* SnGeSSe3 (space group P3m1), +1.6% biaxial strain in the (0001) plane: HSE06+D3 a 3.713 angstrom, cell parameter along the c axis 24.66 angstrom, density ρ 5.191 g/cm3, mean nearest-neighbour (NN) spacing 2.598 angstrom, minimum first-shell distance around S 2.503 angstrom, distance from S to its farthest first-shell neighbor 2.581 angstrom
* La6GdSe8 (space group Fm-3m), -3.6% biaxial strain in the (001) plane: r2SCAN V/N 28.1 Å³ per atom